DFT results

Within PBEsol, intermetallic Ir2AuZn3 (space group No. 123) (remark: without LO-TO splitting) is found to have an ω_max(Γ) of 228 cm-1.